Computed values

Q: What does DD-PBE0 on HSE06 geometries give for substitutional S on the N site complexed with the N vacancy in wurtzite AlN (charge -1, spin 1/2, about C1 symmetry, nucleus: Al with 2 N at 1.97 to 2.00 Å, 1 S at 2.33 Å and 1 Al at 2.45 Å, 2.81 Å from the atom with the most spin)?
A: The ²⁷Al quadrupolar coupling constant is -9.14 MHz and the net unpaired spin inside the atomic Voronoi polyhedron is 0.188 electrons.